Calculated properties

diamond-cubic Ge (Fd-3m), C on Ge's site next to a vacancy of Ge, at the measured lattice, charge -2, spin 1, about Cs symmetry, nucleus: Ge with 4 Ge at 2.44 to 2.48 Å, 3.55 Å from the atom with the most spin; HSE06 hybrid DFT (remark: the isotropic part lacks core polarization); a_iso(⁷³Ge) -6.49 MHz; ⁷³Ge axial hyperfine parameter b (defined by A∥ = a + 2b) -1.31 MHz